DFT results

Task: estimate the HISS result for CaCdH₂O₂F₂ (space group #6) (remark: doubtful: it includes the strain energy of another functional's geometry).
Answer: excess enthalpy over a mechanical mixture of Pmn21 CaHOF and Pmn21 CdHOF -0.792 meV/atom